{"formula": "InGa3TeSe3", "sg": "P3m1, #156", "xc": "PBE+D3(BJ)", "a-axis lattice constant [Å]": 3.920, "c lattice constant [Å]": 16.21}